Calculated properties

Q: What does PBE+D3(BJ) give for MgAl2SiO6 (P-3m1)?
A: The volume is 10.2 Å³ per atom.

Task: estimate the PET-MAD-S 1.6 (machine-learned potential) result for ZrTi2VSi4 (zirconium titanium vanadium silicide) (Pmm2).
Answer: lowest optical phonon at the zone centre (negative if imaginary) 17.97 cm⁻¹

Task: estimate the DFT (PBEsol) result for CuPt-ordered In0.5Ga0.5Sb.
Answer: lattice constant a 4.467 Å, lattice constant c 21.94 Å, density 5.624 g/cm³, mean distance to the nearest neighbour 2.694 Å, shortest distance from In to its first shell of neighbours 2.777 Å and longest distance from In to its first shell of neighbours 2.818 Å

Q: What does GW (G0W0@PBE) give for HfGeO4 (Cmmm)?
A: The theoretical smallest direct gap is 3.275 eV.